Simulation summary

formula & symmetry & case & theory & remark & result \\
\hline
BeSe & Pmmn & - & r2SCAN, with faces that a learned potential relaxed and DFT didn't & - & E$_{form}$ of a 5 nm particle from MLFF-relaxed slabs not re-relaxed in DFT -0.806 eV/atom \\
Mg2RuO4 & P4122 & (112) surface & r2SCAN meta-GGA & - & surface formation energy 1.72 J/m^2 \\
Ti$_5$C$_4$O$_2$ & C2/m & - & r2SCAN meta-GGA & - & compression modulus 226 GPa \\
Mo$_3$Lu$_2$O$_{12}$ & Pbcn & - & r2SCAN meta-GGA & - & density ρ 4.07 g/cm^3; signed distance to the hull of all other phases (positive above) -17 meV per atom; cohesive energy 6.21 eV/atom \\
Th$_2$SiC (10$\bar{1}$4) & R$\bar{3}$m & - & r2SCAN+rVV10 & - & surface formation energy 1.08 J/m^2 \\
Ga$_{18}$La$_6$Ca$_6$GeO$_6$S$_{35}$ & P1 & - & HSE06 hybrid DFT & - & calculated band-gap energy 1.86 eV \\
PtK$_2$P$_2$ & Cmcm & - & HSE06 hybrid DFT & - & calculated band-gap energy 0.00 eV \\
Re$_2$Mo$_2$Ta$_4$O$_{23}$ & R32 & - & HSE06 hybrid DFT & - & calculated minimum direct band gap 2.85 eV \\
AlCd & P6$_3$/mmc & - & r2SCAN+rVV10 & - & net magnetic moment μ 0.00 μB per atom \\
ZrSb2O7 & C2/c & (110) surface & r2SCAN meta-GGA & - & ionization potential (IP) 7.56 eV \\
Ta$_3$C$_2$ & R$\bar{3}$c & neutral tantalum vacancy defect & r2SCAN with the RPA's correction & - & vacancy formation energy for the most electropositive element with RPA correction 4.64 eV \\
Zr$_{26}$Ba$_3$Na$_6$N$_{39}$ & R3 & - & r2SCAN meta-GGA & - & mean atomic volume 14.6 Å^3/atom \\
Li7Ti12CuB32Cl & R3m & - & r2SCAN meta-GGA & - & modulus of rigidity 76 GPa; E 183 GPa \\
monoclinic Ag$_2$CO$_3$ (10$\bar{1}$) & - & - & r2SCAN meta-GGA & - & ionization potential (IP) 4.93 eV \\
BeBaS$_2$ & I$\bar{4}$2d & - & HSEsol & - & net magnetic moment μ 0.00 μB per atom \\
LaKS$_2$ & R$\bar{3}$m & - & r2SCAN+rVV10 & - & compression modulus 42 GPa \\
Cu$_2$SiO$_3$ & P$\bar{4}$2m & - & HSE06 hybrid DFT & - & formation energy from the elements -1.65 eV/atom \\
LiMg3NiO5 & Cm & - & r2SCAN+U & - & net magnetic moment μ 0.00 μB per atom \\
CdCa$_2$O$_3$ & C2/m & start: r²SCAN & G0W0 from r2SCAN & - & minimum direct G0W0 band gap (r2SCAN starting point) 4.65 eV; energy of the minimum direct gap above E$_g$ in r²SCAN-based G₀W₀ 0.30 eV \\
NaTaN2 & R3 & - & r2SCAN meta-GGA & - & modulus of rigidity 28 GPa; E 70 GPa \\
Hg$_2$Ti$_4$C$_2$N (0001) & P$\bar{3}$m1 & - & r2SCAN meta-GGA & on (0001), next to Hg & energy barrier for dissociating gaseous H$_2$ on the surface (r²SCAN) 1.14 eV; r2SCAN TS energy for H$_2$ dissociation relative to the gas-phase molecule and clean surface 1.14 eV; r²SCAN co-adsorption energy of adjacent H$_2$ fragments 0.65 eV \\
IrReHf$_2$ (211) & P4/mmm & - & r2SCAN meta-GGA & - & surface formation energy 2.83 J/m^2 \\
V$_4$TiO$_{12}$ & P2$_1$3 & - & r2SCAN meta-GGA & - & density ρ 2.77 g/cm^3; signed distance to the hull of all other phases (positive above) 40 meV per atom; cohesive energy 5.98 eV/atom \\
Ru$_3$ErSi$_2$ & Imma & compare: mixture & RPBE & 4f moments left out & highest RPBE on-site magnetic moment 0.00 Bohr magnetons \\
PbK$_2$Si$_3$O$_9$ & P6$_3$/m & - & r2SCAN meta-GGA & - & formation energy from the elements -2.48 eV/atom \\
Al$_3$YC$_3$ (10$\bar{1}$0) & P6$_3$/mmc & - & r2SCAN+rVV10 & - & surface formation energy 1.99 J/m^2 \\
Al$_2$Ir$_2$Lu$_3$Dy$_5$ & F$\bar{4}$3m & - & r2SCAN meta-GGA & - & density ρ 9.95 g/cm^3; N(E$_F$) 0.49 per eV per atom \\
rhombohedral Sb$_2$Te$_3$ & - & orbitals: Sb Te & r2SCAN+D4 & - & calculated band gap of the free-standing monolayer 0.92 eV \\
Mg2C3 & Pnnm & - & HSE06 hybrid DFT & - & calculated minimum direct band gap 3.52 eV \\
Pb$_4$ZnAu$_3$Y$_4$ & P$\bar{4}$3m & - & r2SCAN meta-GGA & - & calculated band-gap energy 0.00 eV \\
Mn$_4$Ho$_8$Ba$_5$O$_{21}$ & I4/m & - & r2SCAN+U & 4f moments left out & net magnetic moment μ 0.00 μB per atom \\
Mn$_7$Cr$_2$Si$_2$B$_9$ & Cmcm & - & r2SCAN meta-GGA & the magnetic order is undecided & net magnetic moment μ 0.02 μB per atom \\